GGA-PBE predicts that KSbSe<sub>2</sub> [C2/c] has a formation enthalpy of -0.72 eV per atom.

GGA-PBEsol gives MnNi6Al [P4/mmm] a formation enthalpy of -0.26 eV per atom.

r2SCAN meta-GGA gives Lu<sub>2</sub>BaSe<sub>4</sub> [Cmcm] a formation enthalpy of -2.20 eV per atom.

r2SCAN meta-GGA predicts that Cu<sub>2</sub>CaNa<sub>2</sub>As<sub>2</sub> [Pm] has a formation enthalpy of -0.56 eV per atom.

r2SCAN meta-GGA predicts that Fe2Mo3N6 [P-31m] has a formation enthalpy of -0.33 eV per atom.

GGA-PBE predicts that Ru<sub>2</sub>VAs [Fm-3m] has a formation enthalpy of -0.10 eV per atom.

r2SCAN+rVV10 predicts that TlLiS<sub>2</sub> [I-42d] has a formation enthalpy of -0.75 eV per atom.

r2SCAN meta-GGA gives Ni<sub>2</sub>LaAsN [Cmcm] a formation enthalpy of -0.83 eV per atom.